Calculated properties

At the HSE06 level, CsTe2Y (R-3m) shows a formation energy of -1.6 eV per atom.
At the r2SCAN+rVV10 level, the (01-18) facet of Ba4O3 (R-3m) shows a work function of 2.6 eV.
At the r²SCAN level, the (103) facet of AlLiMgO3 (Imm2) shows a surface energy of 1.1 J/m².
According to r²SCAN, CoCrGa2 (P21/c) has a largest atomic moment of 3.32 μB, a magnetisation of 0.00 T, a size of the spin polarisation at Fermi level of 0.00 % and a lead of parallel spins over the best other order of -70 meV per magnetic atom.
At the r2SCAN, harmonic level, Be7N6Si (Pmm2) shows a lowest optical phonon at Γ (negative if imaginary) by r2SCAN of 249 cm⁻¹, a highest phonon at Γ without the LO shift by r2SCAN of 1049 cm⁻¹, a lowest phonon among the waves that double the cell (negative if imaginary) by r2SCAN of 129 cm⁻¹, a most imaginary phonon (negative, or 0 if there is none) by r2SCAN of 0 cm⁻¹, a top of the phonon spectrum by r2SCAN of 1085 cm⁻¹ and a mean phonon frequency by r2SCAN of 632 cm⁻¹.
According to r2SCANh, MgGa6Al5Nb3O24 (Cm) has a static dielectric constant of 14.
At the r²SCAN level, Ca6Li2O11Sc4 (P-3m1) shows a density of 3.45 g/cm³, an energy above competing phases of 119 meV/atom, a cohesive energy of 5.71 eV/atom and a states at Fermi level of 0.23 per eV per atom.
According to r2SCAN+U, the (101) facet of AlBaF7Mn (C2/c) has a surface energy of 0.6 J/m².
According to r2SCAN+D4, GaSiSe (R-3m) has a bulk modulus of 38 GPa.
According to r²SCAN, the (001) facet of Ca5Hg6O11 (Cmcm) (remark: may be polar) has a surface energy of 1.1 J/m².
At the HSE06 level, BaP10Si7 (P1) shows a calculated least direct gap of 1.48 eV and a calculated band gap with spin-orbit coupling of 1.37 eV.
At the r²SCAN level, Na2NiO4Ti (P2/m) shows a volume of 10 Å³ per atom.